DFT results

When an intermediate of the gas-phase ligand exchange Cu(Me-amd) + Zn(C2H5)2 → Cu(C2H5) + Zn(Me-amd)(C2H5) (singlet, with both the old and the new bonds; Me-amd: N,N'-dimethylacetamidinate) is calculated with ωB97X-D3(BJ), the entropy minus the summed entropies of the isolated reactants, all at 1 bar and 298 K is -202.7 J/(mol K), the length of the additional Cu-Zn bond between the two reactants is 2.38 Å, the order of the additional copper-zinc bond between the two reacting species from Mayer analysis is 0.28 and the Σq_Hirshfeld (atoms of reactant 1) is 0.10 e.

When (Mg, Nb)-codoped w-GaN with Mg on 25% and Nb on 12.5% of cation sites (relaxed lattice parameters and positions (zero stress), one Ga30Mg12Nb6N48 SQS, no configurational averaging) is calculated with r2SCAN (remark: the same calculation in r2SCAN+rVV10 missed its lab check), the ε∞ (E ⊥ c) is 5.70 and the electronic contribution-only relative permittivity ε_∞,33, 3 ∥ c is 5.95.

We ran ωB97M-V/C-PCM//B3LYP-D4 with no outer waters on the aqueous half-reaction [RuOF4(OH)]⁻ + 2 H⁺ + 2 e⁻ ⇌ [RuF4(OH)(H2O)]⁻ (remark: the same calculation in ωB97M-V/SMD missed its lab check) and found that its standard reduction potential vs. SHE is 1.73 V.

When an O atom (in CH3O2; bonded to H and C) of reacted HCOOH (turned into CH3O2 (with H from the slab, on Si)) on H/Si0.5Ge0.5(100)-(2×1) with two H per dimer, one on each atom (θ = 0.82 nm⁻²) is calculated with HSE06 ΔSCF on r2SCAN+rVV10 geometries (remark: one random arrangement of the alloy; other products may be lower), the O 1s binding energy (referenced to the vacuum level of the adsorbate-free surface, calibrated to one measured line) is 537.42 eV.

We ran RPBE + harmonic transition-state theory on rescaled rev-vdW-DF2 geometries and vibrations on outward migration of sulfur at Al(111) (absorbed S (up to 2.15 Å deep) to adsorbed, each in its lowest-energy site, 2.0 atoms/nm²) (remark: not checked against measurements; a host atom moved far off its site) and found that its decimal logarithm of the rate constant k in reciprocal seconds at 200 °C is 12.0, its decimal logarithm of the rate constant k in reciprocal seconds at 300 °C is 12.2 and its decimal logarithm of the rate constant k in reciprocal seconds at 400 °C is 12.3.

We ran LAK + Landauer transport on the CsCl-type NiAl Σ3 (112)[1-10] symmetric tilt boundary with Al replacing Ni (number of solute atoms per unit GB area = 1.24 nm⁻²) (remark: the same calculation in r2SCAN missed its lab check on pure metals' clean boundaries; may not be converged) and found that its Δγ_GB (specific resistance change from the clean GB) is 0.039 fΩ m², its areal resistance is 0.345 fΩ m², its average electron reflection coefficient is 26.5 % and its ballistic Landauer conductance per unit area is 0.7684 ×10¹⁵ S/m².

We ran PBEsol on r2SCAN+rVV10 geometries on RP Sr3Ti2O7 ((001) film at -3% biaxial strain, space group Ccce, the ideal Ruddlesden-Popper cell's axes a ≤ b) (remark: not checked against measurements) and found that its ⟨Z*_aa⟩ of O is -3.14 e, its site-averaged b-axis Born effective charge of oxygen is -3.14 e and its average Born effective charge of O along the c axis is -2.71 e.

When the reaction La* + 3 Cl* + 2 iPrOH(g) → La vacancy + LaCl(OiPr)2(g) + 2 HCl(g) at a top La atom (originally bonded to 8 Cl) on (10-10) LaCl3 (surface area of 1.96 nm² per cell) is calculated with RPBE//r2SCAN+rVV10 (remark: r2SCAN+rVV10 missed its lab check on which materials etch), the overall reaction energy, normalised to the number of atoms removed is 3.25 eV.

When Be on Mo's site in α-MoSi2 (space group I4/mmm) is calculated with r2SCAN (remark: not checked against measurements), the defect relaxation volume is -0.9 Å³, the rate of change of formation energy with (001) in-plane biaxial tensile strain is -28 meV/% and the strain coefficient of the formation energy for uniaxial stress along [100], tension positive is -11 meV/%.

When interstitial H in amorphous InGaZnO4 of low density (5.24 g/cm³) (mean over O sites bonded to 1 In + 2 Ga + 1 Zn) is calculated with r2SCAN (remark: a learned potential made the glass; not checked against measurements), the site energy relative to the O-site mean in charge state +1 is 0.29 eV.

We ran rev-vdW-DF2 on Al(N(CH3)2)2(MeCp) adsorbed on Al/Sc-terminated Al3Sc(111) and found that its ΔE_ZPE,ads is 0.03 eV, its adsorption-induced work function change at a coverage of one adsorbate per 2.03 nm² is -0.61 eV and its maximum harmonic vibrational wavenumber of the adsorbate is 3136 cm⁻¹.

When a single Co adatom on suspended graphene with one C vacancy, biaxially stretched by 6% is calculated with r2SCAN+rVV10 (remark: this method missed its lab check), the E_ads at the most favorable site, referenced to the isolated atom, positive for binding is 7.81 eV, the transition-state energy for penetration relative to the free atom is -6.60 eV, the energy relative to bulk Co at its deepest site is -2.92 eV, the E_TS for penetration vs. bulk Co is -1.71 eV, the energy at the most stable site relative to an adatom on the pristine sheet is -6.40 eV and the energy relative to an adatom on the pristine sheet at the transition state for passing through is -5.18 eV.

We ran PBEsol on wurtzite-type AlN with B substituting 25% of the cations in c-axis-oriented columns (mechanically free, Al36B12N48 cell, lowest of the unconstrained pathways found for reversing the polarization of 48 formula units) (remark: not checked against measurements) and found that its switching barrier E_b is 89.6 meV per formula unit.

When CH3CHCH_ads → CH2CHCH_ads + H_ads on silicon-terminated NiSi2(111) is calculated with RPBE//rev-vdW-DF2 (remark: not checked against measurements), the reaction energy relative to isolated adsorbed species, without coadsorbate interactions is 0.33 eV.

When the hydrogen-vacancy pair (H_i–V_Si) in Si (silicon) (charge 0, spin 1/2, about Cs symmetry, nucleus: H with 1 Si at 1.49 Å, part of the defect, 2.85 Å from the atom with the most spin) is calculated with HSE06, the isotropic hyperfine constant a of the ¹H nucleus is 0.86 MHz, the ¹H dipolar hyperfine coupling T (A∥ = a_iso + 2T) is 3.99 MHz, the local spin population from Voronoi analysis is 0.051 electrons and the p-projected spin magnetization within the atom's PAW sphere is 0.001 electrons.

We ran PW6B95-D3(BJ)//ωB97X-D3(BJ) on the gas-phase ligand exchange NbCl5 + AlI3 → NbCl4I + AlClI2 (remark: not checked against measurements) and found that its H(products) − H(reactants) at 298 K is -5.0 kJ mol⁻¹.